1. S_Al substitution at the CSL Σ3 (112)[1-10] symmetric tilt boundary in Al$_3$Sc with the L1_2 structure, ground-state solute position, one solute per 1.64 nm² of boundary: r²SCAN closest S-Sc separation at the solute atom 2.60 Å, closest S-Al separation at the solute atom 2.73 Å, Bader charge of the S solute -1.56 e, V$_{Vor}$(S solute) 17.3 Å^3